Computed values

When tetragonal lead titanate [P4mm] (+2% (001) biaxial strain) is calculated with r2SCAN, the lowest optical phonon frequency at Γ (imaginary shown as negative) is 88.95 cm⁻¹, the average high-frequency dielectric constant is 6.238 and the isotropically averaged refractive index n(λ → ∞) is 2.498. Experiment gives unstrained PbTiO3 (P4mm) an electronic permittivity of 7 (300 K). Experiment gives unstrained PbTiO3 (tetragonal, P4mm) a refractive index of 2.75 (at 589 nm).
When fluorite-type CoSi2 [Fm-3m] (at 6 GPa) is calculated with PBE, the lowest optical phonon frequency at Γ (imaginary shown as negative) is 349.5 cm⁻¹.
We ran PBEsol on a sheet of CdI2 and found that its lowest optical phonon frequency at Γ (imaginary shown as negative) is 53.26 cm⁻¹.
We ran PBE+D3(BJ) on WO3 [Cmcm] and found that its lowest optical phonon frequency at Γ (imaginary shown as negative) is -49.20 cm⁻¹ and its average high-frequency dielectric constant is 5.061. When WO3 (P21/c) is measured, the electronic permittivity is 5 (300 K).
We ran PET-OMat-S (machine-learned potential) on CaCd2Zn3O6 [P3m1] and found that its lowest optical phonon frequency at Γ (imaginary shown as negative) is 17.42 cm⁻¹.
We ran MACE-MPA-0 (machine-learned potential) on Pb8Sb4OH2 [I4/mmm] and found that its lowest optical phonon frequency at Γ (imaginary shown as negative) is -133.4 cm⁻¹.
We ran RPBE on Pb2SSe [R-3m] (+3% shear strain between [1-100] and [0001]) and found that its lowest optical phonon frequency at Γ (imaginary shown as negative) is 25.15 cm⁻¹.
When 2H-CuGaO2 [P63/mmc] is calculated with r2SCAN, the lowest optical phonon frequency at Γ (imaginary shown as negative) is 52.93 cm⁻¹, the average high-frequency dielectric constant is 5.472 and the isotropically averaged refractive index n(λ → ∞) is 2.339.
We ran PBEsol+D3(BJ) on IGZO [R3m] and found that its lowest optical phonon frequency at Γ (imaginary shown as negative) is 86.17 cm⁻¹.
When Cd2Zn2SeSTe2 [P3m1] is calculated with PET-OMat-S (machine-learned potential), the lowest optical phonon frequency at Γ (imaginary shown as negative) is 27.16 cm⁻¹.
When ordered Mg0.25Zn0.75O [Cm] (+1.2% (100) biaxial strain) is calculated with MACE-MPA-0 (machine-learned potential), the lowest optical phonon frequency at Γ (imaginary shown as negative) is 99.99 cm⁻¹.
When lanthanum gold cadmium germanide (La2Au4CdGe) [R-3m] is calculated with SevenNet-l3i5 (machine-learned potential) (remark: doubtful: it relaxed to a cell whose proportions differ from the given one's by over 8%), the lowest optical phonon frequency at Γ (imaginary shown as negative) is 34.59 cm⁻¹.
When SbBP2 [P3m1] (on the lattice of AlBP2) is calculated with PET-MAD-S 1.6 (machine-learned potential), the lowest optical phonon frequency at Γ (imaginary shown as negative) is -141.9 cm⁻¹.
We ran PBE on Sc6Y2CN [Fm-3m] and found that its lowest optical phonon frequency at Γ (imaginary shown as negative) is 82.48 cm⁻¹.
When YScAlN3 [Imm2] is calculated with PBE, the lowest optical phonon frequency at Γ (imaginary shown as negative) is -231.8 cm⁻¹.
When PbFeCO2 [P4/mmm] is calculated with SevenNet-0 (machine-learned potential), the lowest optical phonon frequency at Γ (imaginary shown as negative) is -146.6 cm⁻¹.
We ran MACE-MPA-0 (machine-learned potential) on Li6O2ClBr [P4/mmm] (-2% (001) biaxial strain) and found that its lowest optical phonon frequency at Γ (imaginary shown as negative) is 110.2 cm⁻¹.
When Al3As2Sb [P3m1] is calculated with r2SCAN, the lowest optical phonon frequency at Γ (imaginary shown as negative) is 57.48 cm⁻¹.
When GeSb2S2Te2 [R3m] (+2% (0001) biaxial strain) is calculated with rVV10, the lowest optical phonon frequency at Γ (imaginary shown as negative) is 34.73 cm⁻¹.
When PbSnO3 [Amm2] (+0.75% biaxial strain in the (010) plane) is calculated with PBE, the lowest optical phonon frequency at Γ (imaginary shown as negative) is -62.58 cm⁻¹.
When HgGa5 intermetallic [P-6m2] is calculated with PET-MAD-S 1.6 (machine-learned potential), the lowest optical phonon frequency at Γ (imaginary shown as negative) is -27.81 cm⁻¹.
When MnNbAs2 [P-3m1] is calculated with PET-OMat-S (machine-learned potential), the lowest optical phonon frequency at Γ (imaginary shown as negative) is 167.6 cm⁻¹.
We ran PET-OMAD-S (machine-learned potential) on ordered Si0.5Ge0.5 [P3m1] (+3.6% equibiaxial strain in (0001), other strain components zero) and found that its lowest optical phonon frequency at Γ (imaginary shown as negative) is 65.00 cm⁻¹.
When Fe7Ru intermetallic [P-6m2] is calculated with PET-OMat-S (machine-learned potential), the lowest optical phonon frequency at Γ (imaginary shown as negative) is 134.5 cm⁻¹.
When tin zinc selenide (SnZnSe2) [R-3m] is calculated with PBE, the lowest optical phonon frequency at Γ (imaginary shown as negative) is -44.22 cm⁻¹.
We ran PBEsol on CsLiTa2O6 [Fm-3m] and found that its lowest optical phonon frequency at Γ (imaginary shown as negative) is -210.4 cm⁻¹.
When lead titanium tin oxide (Pb2TiSnO6) [P4/mmm] is calculated with PBE, the lowest optical phonon frequency at Γ (imaginary shown as negative) is -241.3 cm⁻¹ and the average high-frequency dielectric constant is 7.143.
We ran PBEsol on WC-type tantalum nitride ([1-100] axis strained uniaxially by +1.6%) and found that its lowest optical phonon frequency at Γ (imaginary shown as negative) is 514.9 cm⁻¹.
When A15 V3As is calculated with LDA, the lowest optical phonon frequency at Γ (imaginary shown as negative) is 158.0 cm⁻¹.
When scandium aluminum nitride (Sc2AlN3) [I4/mmm] ([110] axis strained uniaxially by +2%) is calculated with PBE, the lowest optical phonon frequency at Γ (imaginary shown as negative) is -142.4 cm⁻¹.
We ran PBEsol on Zn2SeTe [P3m1] (-1.5% biaxial strain in the (11-20) plane) and found that its lowest optical phonon frequency at Γ (imaginary shown as negative) is 40.80 cm⁻¹.
When a free-standing 2D crystal of bismuth telluride is calculated with LDA, the lowest optical phonon frequency at Γ (imaginary shown as negative) is 40.89 cm⁻¹.